Simulation summary

a-InGaZnO4, In atom (bonded to 6 O; 3.47 Å from the defect) at interstitial H (charge -1; as H on metal; nearest metals Zn at 1.7 Å, In at 2.1 Å, Zn at 2.9 Å, Ga at 3.0 Å and In at 3.2 Å); HSE06 on r2SCAN geometries (remark: such values missed their lab check, which had only other elements; a learned potential made the glass; usually not the lowest form at this charge; includes a lasting rearrangement of the glass); C_Q(¹¹⁵In): -134 MHz
amorphous InGaZnO_x (In/Ga/Zn molar ratio 10/1/1), In atom (bonded to 5 O at 2.05 to 2.23 Å), defect-free, melt-quenched sample 2; LAK on r2SCAN geometries (remark: such values missed their lab check, which had only other elements; a learned potential made the glass); C_Q(¹¹⁵In): 261 MHz
amorphous InGaZnO_x (In/Ga/Zn molar ratio 2/2/1), In atom (bonded to 5 O at 2.07 to 2.18 Å), defect-free, melt-quenched sample 6; r2SCAN with semicore states (remark: such values missed their lab check, which had only other elements; a learned potential made the glass); C_Q(¹¹⁵In): 275 MHz
amorphous InGaZnO_x (In/Ga/Zn molar ratio 1/1/2), In atom (bonded to 6 O; 2.87 Å from the defect) at interstitial H (charge +1; as a hydroxyl; nearest metals Zn at 2.3 Å, Zn at 2.5 Å, Ga at 2.5 Å, In at 2.9 Å and Ga at 3.0 Å); r²SCAN (remark: such values missed their lab check, which had only other elements; a learned potential made the glass); C_Q(¹¹⁵In): -256 MHz; electric-field-gradient (EFG) asymmetry η: 0.83
amorphous InGaZnO_x (In/Ga/Zn molar ratio 4/1/1), In atom (bonded to 5 O; to 6 O without the defect; 2.85 Å from the defect) at an O vacancy holding one H (charge -1; as H on metal; the missing O was bonded to 3 In and 1 Zn; nearest metals Ga at 1.7 Å, In at 1.7 Å, In at 2.5 Å, In at 2.9 Å and Zn at 3.2 Å); HSE06 on r2SCAN geometries (remark: such values missed their lab check, which had only other elements; a learned potential made the glass; metals trap two of the electrons, and in HSE06 such forms are almost never as stable as charge +1); C_Q(¹¹⁵In): 301 MHz
amorphous In-Ga-Zn oxide (In:Ga:Zn = 4:2:3), In atom (bonded to 6 O at 2.10 to 2.36 Å), defect-free, quenched sample 4; HSE06 on r2SCAN geometries (remark: such values missed their lab check, which had only other elements; a learned potential made the glass); C_Q(¹¹⁵In): 220 MHz
amorphous indium-gallium oxide (1:1 In:Ga), In atom (bonded to 5 O; to 6 O without the defect; 3.40 Å from the defect) at interstitial H (charge -1; as H on metal; nearest metals Ga at 1.8 Å, In at 2.0 Å, In at 2.7 Å, In at 3.1 Å and In at 3.4 Å); HSE06 on r2SCAN geometries (remark: such values missed their lab check, which had only other elements; a learned potential made the glass; usually not the lowest form at this charge; includes a lasting rearrangement of the glass); C_Q(¹¹⁵In): 212 MHz
amorphous indium-gallium oxide (3:1 In:Ga), In atom (bonded to 6 O; 2.76 Å from the defect) at an O vacancy holding two H (charge 0; as two H on metals; the missing O was bonded to 1 In and 2 Ga; nearest metals Ga at 1.9 Å, Ga at 2.0 Å, In at 2.3 Å, In at 3.2 Å and Ga at 3.2 Å); HSE06 on r2SCAN geometries (remark: such values missed their lab check, which had only other elements; a learned potential made the glass); C_Q(¹¹⁵In): -213 MHz
amorphous InGaZnO_x (In/Ga/Zn molar ratio 3/1/1), In atom (bonded to 6 O; 3.97 Å from the defect) at interstitial H (charge +1; as a hydroxyl; nearest metals In at 2.5 Å, Zn at 2.6 Å, In at 2.8 Å, In at 2.8 Å and Zn at 2.8 Å); HSE06 on r2SCAN geometries (remark: such values missed their lab check, which had only other elements; a learned potential made the glass; includes a lasting rearrangement of the glass); C_Q(¹¹⁵In): -183 MHz
amorphous indium-zinc oxide (5:1 In:Zn), In atom (bonded to 5 O at 2.07 to 2.26 Å), defect-free, melt-quenched sample 2; HSE06 on r2SCAN geometries (remark: such values missed their lab check, which had only other elements; a learned potential made the glass); C_Q(¹¹⁵In): -203 MHz
amorphous In-Ga-Zn oxide (In:Ga:Zn = 2:1:2), In atom (bonded to 5 O; 3.92 Å from the defect) at an O vacancy holding one H (charge -1; as H on metal; the missing O was bonded to 3 In; nearest metals In at 2.1 Å, In at 2.1 Å, In at 2.2 Å, Ga at 3.3 Å and In at 3.3 Å); HSE06 on r2SCAN geometries (remark: such values missed their lab check, which had only other elements; a learned potential made the glass; metals trap two of the electrons, and in HSE06 such forms are almost never as stable as charge +1); C_Q(¹¹⁵In): 364 MHz
amorphous InGaZnO_x (In/Ga/Zn molar ratio 5/1/3), In atom (bonded to 6 O; 2.75 Å from the defect) at interstitial H (charge +1; as a hydroxyl; nearest metals Zn at 2.4 Å, In at 2.7 Å, In at 2.9 Å, In at 2.9 Å and In at 2.9 Å); HSE06 on r2SCAN geometries (remark: such values missed their lab check, which had only other elements; a learned potential made the glass; includes a lasting rearrangement of the glass); C_Q(¹¹⁵In): 257 MHz
amorphous InGaZnO_x (In/Ga/Zn molar ratio 2/1/3), In atom (bonded to 6 O at 2.12 to 2.30 Å), defect-free, melt-quenched sample 1; LAK on r2SCAN geometries (remark: such values missed their lab check, which had only other elements; a learned potential made the glass); C_Q(¹¹⁵In): 117 MHz
amorphous indium-gallium oxide (2:1 In:Ga), In atom (bonded to 7 O; 2.70 Å from the defect) at interstitial H (charge +1; as a hydroxyl; nearest metals In at 2.4 Å, In at 2.6 Å, In at 2.7 Å, In at 2.7 Å and Ga at 2.9 Å); HSE06 on r2SCAN geometries (remark: such values missed their lab check, which had only other elements; a learned potential made the glass; the sign means little, as η is near 1); C_Q(¹¹⁵In): -269 MHz
amorphous In-Ga-Zn oxide (In:Ga:Zn = 1:2:1), In atom (bonded to 6 O at 2.11 to 2.37 Å), defect-free, quenched sample 4; HSE06 on r2SCAN geometries (remark: such values missed their lab check, which had only other elements; a learned potential made the glass); C_Q(¹¹⁵In): 124 MHz
amorphous indium-zinc oxide (1:3 In:Zn), In atom (bonded to 6 O; 3.61 Å from the defect) at an O vacancy holding one H (charge -1; as H on metal; the missing O was bonded to 1 In and 3 Zn; nearest metals Zn at 1.5 Å, Zn at 1.7 Å, Zn at 1.8 Å, Zn at 2.6 Å and Zn at 2.9 Å); LAK on r2SCAN geometries (remark: such values missed their lab check, which had only other elements; a learned potential made the glass; metals trap two of the electrons, and in HSE06 such forms are almost never as stable as charge +1); C_Q(¹¹⁵In): 143 MHz
amorphous In-Ga-Zn oxide (In:Ga:Zn = 5:1:6), In atom (neighbours O at 2.14, 2.18, 2.20, 2.22 and 2.47 Å; H at 1.86 Å; nearest metal Zn at 2.96 Å; 1.86 Å from the defect) at interstitial H (charge -1; as H on metal; nearest metals In at 1.9 Å, Zn at 1.9 Å, Zn at 2.4 Å, In at 2.5 Å and Ga at 3.2 Å); LAK on r2SCAN geometries (remark: such values missed their lab check, which had only other elements; a learned potential made the glass; usually not the lowest form at this charge); C_Q(¹¹⁵In): 236 MHz; electric-field-gradient (EFG) asymmetry η: 0.76
amorphous indium-zinc oxide (1:1 In:Zn), In atom (bonded to 5 O; 3.59 Å from the defect) at an O vacancy (charge +2; the missing O was bonded to 4 In; nearest metals In at 1.8 Å, In at 2.3 Å, In at 2.7 Å, In at 2.7 Å and In at 3.4 Å); r²SCAN (remark: such values missed their lab check, which had only other elements; a learned potential made the glass; the structure isn't a minimum in HSE06; includes a lasting rearrangement of the glass); C_Q(¹¹⁵In): 188 MHz; electric-field-gradient (EFG) asymmetry η: 0.85
amorphous InGaZnO_x (In/Ga/Zn molar ratio 1/4/1), In atom (bonded to 5 O at 2.03 to 2.27 Å) (the lower in coupling of 2 such), defect-free, melt-quenched sample 2; HSE06 on r2SCAN geometries (remark: such values missed their lab check, which had only other elements; a learned potential made the glass); C_Q(¹¹⁵In): -313 MHz
amorphous InGaZnO_x (In/Ga/Zn molar ratio 2/1/1), In atom (with a share of the trapped electrons; neighbours O at 2.08, 2.23, 2.24 and 2.28 Å; nearest metal In at 2.78 Å; 2.01 Å from the defect) at an O vacancy holding one H (charge -1; as H on metal; the missing O was bonded to 3 In and 1 Zn; nearest metals In at 2.0 Å, In at 2.1 Å, Zn at 2.3 Å, In at 2.5 Å and Zn at 3.3 Å); r²SCAN (remark: such values missed their lab check, which had only other elements; a learned potential made the glass; it may ionize in a larger cell; metals trap two of the electrons, and in HSE06 such forms are almost never as stable as charge +1; includes a lasting rearrangement of the glass); C_Q(¹¹⁵In): 222 MHz; electric-field-gradient (EFG) asymmetry η: 0.70